1. amorphous multicomponent oxide with In, Ga and Zn cations in a mole ratio of 1:4:1, O atom (bonded to 1 In, 1 Ga and 2 Zn at 1.91 to 2.11 Å), quenched structure 7, no defects: r²SCAN with semicore states (remark: such values missed their lab check; a learned potential made the glass) C_Q(¹⁷O) -1.93 MHz
2. H diffusion along the coincidence interface of Ru(0001) with N-terminated WC-type TaN(0001), matched at 16:13 surface cells, rotated by 13.9°, TaN strained by 2.2% and 2.2%: r2SCAN meta-GGA (remark: this method missed its lab check; an idealized interface) energy of the segregated solute minus that at its most stable site in bulk Ru 0.03 eV
3. cubic RuSi [#221], under uniaxial strain perpendicular to (110), in-plane lattice parameters fixed: r2SCAN meta-GGA (remark: past the first instability in r2SCAN) separation of the ruthenium–silicon neighbours most extended by the load at 9% applied tensile strain 2.676 Å, separation of the ruthenium–silicon neighbours most extended by the load at 12% applied tensile strain 2.728 Å, separation of the ruthenium–silicon neighbours most extended by the load at 15% applied tensile strain 2.781 Å, separation of the ruthenium–silicon neighbours most extended by the load at 18% applied tensile strain 2.834 Å, separation of the ruthenium–silicon neighbours most extended by the load at 21% applied tensile strain 2.887 Å, separation of the ruthenium–silicon neighbours most extended by the load at 24% applied tensile strain 2.940 Å
4. the reaction Mo(PhEt)2* → Mo(cyclo[C(CHCH3)CHCHCHCHCH])(PhEt)* + H* on Mo(321), PhEt: ethylbenzene: RPBE//rev-vdW-DF2 (remark: an adsorbate's ring lies on the surface, and has nearly left its metal) reaction barrier measured from the adsorbed reactant 0.77 eV